Within DFT (r2SCAN), tetragonal Ba2CaCu3O6 (P4/mmm, tetragonal) is found to have a shortest Cu–O bond length of 1.76 Å, a shortest Ca–O bond length of 2.46 Å and a shortest Ba–O bond length of 2.80 Å. Within DFT (r2SCAN), trigonal LiIrTeO6 (P-31c, trigonal) is found to have a shortest Ir–O bond length of 1.96 Å, a shortest Te–O bond length of 1.96 Å and a shortest Li–O bond length of 2.23 Å.